{"formula": "gaseous Sb(NMe2)3", "case": "name: tris(dimethylamido)antimony", "xc": "ωB97M-V//ωB97X-D3(BJ)", "remark": "the ion is at best metastable", "Sb(5p) character of the attached electron's orbital at the anion's equilibrium geometry [%]": 62, "N(2p) character of the attached electron's orbital at the anion's equilibrium geometry [%]": 24, "share of the attached electron's orbital in the relaxed anion not accounted for by the isolated atoms' occupied shells [%]": 5, "rms radius of the anion orbital holding the extra electron after geometry relaxation [angstrom]": 2.3}